r2SCAN+rVV10 gives a (1 0 0)-oriented surface of tetragonal ZrNiGe [P4/nmm] (13.3-Å-thick slab) a density of states within about 0.2 eV of the Fermi level of 0.679 states/eV per atom.

r2SCAN gives tetragonal MgNb2Rh3 [P4/mmm] a density of states within about 0.2 eV of the Fermi level of 0.839 states/eV per atom.

SOGGA gives a (101) film of Rh5Zn (~10 Å slab cut parallel to {331} of the cubic parent structure, with Pt occupying the outermost Rh sites) a density of states within about 0.2 eV of the Fermi level of 1.248 states/eV per atom.

r2SCAN predicts that a (1 0 0)-oriented surface of orthorhombic Ta5Au [Cmmm] (6.9-Å-thick slab) has a density of states within about 0.2 eV of the Fermi level of 0.989 states/eV per atom.

BLYP gives tetragonal SrCa2Zn3 [P4/mmm] a density of states within about 0.2 eV of the Fermi level of 0.691 states/eV per atom.

HSE06 predicts that a (10-10)-oriented surface of hexagonal CuAuO2 [P6_3/mmc] (12.9-Å-thick slab) has a density of states within about 0.2 eV of the Fermi level of 0.150 states/eV per atom, a spin polarisation near the Fermi level of 71.62 % and a largest spin moment on one atom of 1.011 μB.

HSE06 predicts that the (11-20) surface of In5AsSb4 [R-3m] (4.2 Å film) has a density of states within about 0.2 eV of the Fermi level of 0.198 states/eV per atom.

rev-vdW-DF2 gives the (100) surface of CaRhSi [P4/nmm] (4.1 Å film) a density of states within about 0.2 eV of the Fermi level of 0.918 states/eV per atom.

r2SCAN predicts that a (1 1 0)-oriented surface of cubic Pd2AgSb [Fm-3m] (9.1-Å-thick slab) (remark: doubtful) has a density of states within about 0.2 eV of the Fermi level of 0.452 states/eV per atom.

r2SCAN predicts that a (0 1 0)-oriented surface of orthorhombic MgPd6Zn5 [Cmmm] (18.4-Å-thick slab) has a density of states within about 0.2 eV of the Fermi level of 0.309 states/eV per atom.

r2SCAN predicts that a (11-20)-oriented surface of hexagonal MgSc2N [P6_3/mmc] (6.4-Å-thick slab) has a density of states within about 0.2 eV of the Fermi level of 0.982 states/eV per atom.

r2SCAN predicts that a (11-20)-oriented surface of trigonal TiNbMo [P3m1] (8.9-Å-thick slab) has a density of states within about 0.2 eV of the Fermi level of 1.137 states/eV per atom.

PBEsol gives the (110) surface of Ti3IrRh2 [P4/mmm] (8.2 Å film) a density of states within about 0.2 eV of the Fermi level of 0.796 states/eV per atom.

LDA predicts that Au2Sn [I4/mmm] has a density of states within about 0.2 eV of the Fermi level of 0.287 states/eV per atom and a mean Fermi velocity of 10.75 10⁵ m/s.

r2SCAN predicts that the (001) surface of ZrB12 [Fm-3m] (3.7 Å film) has a density of states within about 0.2 eV of the Fermi level of 0.464 states/eV per atom.

PBEsol predicts that the (110) surface of ScNi2Sb [Fm-3m] (8.7 Å film) (remark: doubtful) has a density of states within about 0.2 eV of the Fermi level of 0.536 states/eV per atom.

MGGAC gives a (0 1 0)-oriented surface of orthorhombic Ba2SnBi2 [Immm] (11.1-Å-thick slab) a density of states within about 0.2 eV of the Fermi level of 0.540 states/eV per atom.

PBEsol gives a (1 0 0)-oriented surface of tetragonal MgNb2Ir2 [P4/mbm] (3.8-Å-thick slab) a density of states within about 0.2 eV of the Fermi level of 1.461 states/eV per atom.

r2SCAN gives a (110) film of Ta4VMo (around 9 Å in thickness) a density of states within about 0.2 eV of the Fermi level of 1.001 states/eV per atom.

r2SCAN gives hexagonal AgIn [P6/mmm] a density of states within about 0.2 eV of the Fermi level of 0.356 states/eV per atom.

HSE06 gives a (110) film of Sc2HfGa (thickness ≈ 9 Å, indices referred to the ordered cell, Pb substituted for the outermost Ga) a density of states within about 0.2 eV of the Fermi level of 0.646 states/eV per atom.

HSEsol gives a (1 0 0)-oriented surface of orthorhombic NbCoP [Pnma] (9.1-Å-thick slab) a density of states within about 0.2 eV of the Fermi level of 0.381 states/eV per atom.

r2SCAN-L predicts that tetragonal MoNi8 [I4/mmm] has a density of states within about 0.2 eV of the Fermi level of 1.252 states/eV per atom.

HSE06 predicts that a (1 0 1)-oriented surface of tetragonal ordered Ta0.2Nb0.8Mn [P4/mmm] (8.9-Å-thick slab) has a density of states within about 0.2 eV of the Fermi level of 0.382 states/eV per atom.